Computed values

InF3 (R-3c)
functional: r²SCAN+rVV10
electron DOS mass: 0.49 mₑ
electron effective mass in the lightest direction: 0.46 mₑ
effective electron mass mn* in the direction of largest mass: 0.52 mₑ
hole density-of-states effective mass: 23.30 mₑ
effective hole mass mh* along the direction of smallest mass: 6.10 mₑ
highest hole effective mass in any crystal direction: 7.84 mₑ

CuCa26S27 (I4/mmm)
functional: r²SCAN
remark: the magnetic order is undecided
magnetic moment: 0.0 μ_B/atom

Bi2Pd3Cs (P6/mmm)
functional: r²SCAN+rVV10
volume per atom: 26 A^3/atom

AgLi3Te2 (I-42d)
functional: HSE
calculated E_gap: 2.7 eV

KIO3 (P213)
functional: r²SCAN+rVV10
calculated E_gap: 4.5 eV
observed: KIO3 (P1): optical gap 4.02 eV (single crystal, 298 K, optical absorption edge)

Sc2O2S (P63/mmc)
functional: r²SCAN+rVV10
volumetric mass density: 3.81 g/cm^3
energy relative to competing phases: -46 meV/atom
cohesive energy: 6.83 eV per atom

Cs3ZnH5 (I4/mcm)
functional: r²SCAN
enthalpy of formation: -0.3 eV per atom

CaMgSn2O6 (R3)
functional: DD-r²SCANH with spin-orbit coupling
Eg^dir − Eg (DD-r2SCANH): 0.18 eV

Al8Cu4Gd (I4/mmm)
functional: r²SCAN
largest site-resolved magnetic moment: 7.14 μ_B
saturation magnetic polarisation Js: 0.00 T
absolute DOS spin polarization at EF: 0.0 %
lowest energy among non-FM spin configurations, referenced to FM: -5 meV per magnetic atom

Na8O3(O2) (Cmmm)
functional: r²SCAN
volume per atom: 14 A^3/atom

Ni2RuZnGa2 (Cmmm)
functional: r²SCAN
magnetic moment: 0.0 μ_B/atom

rhombohedral perovskite AlLaO3, (11-20) face, against: InP
functional: band alignment (HSE06, as a correction to r²SCAN)
HSE06 conduction band offset relative to InP: 2.04 eV
HSE06 hole injection barrier from InP: 1.92 eV
lower of the HSE06 electron and hole injection barriers from InP: 1.92 eV

MoSe2 grown at 440 °C (anion share 0) with Nb at a doping level of 10^16.77 cm⁻³
functional: HSE06 with PBEsol spin-orbit shift
acceptor ionization energy EA: 0.151 eV

Ru3CaC (Pm-3m)
functional: r²SCAN
enthalpy of formation: 0.2 eV per atom

PdPtCu (P3m1)
functional: r²SCAN
enthalpy of formation: -0.1 eV per atom

TiGaLiS4 (I-4)
functional: r²SCAN
volume per atom: 23 A^3/atom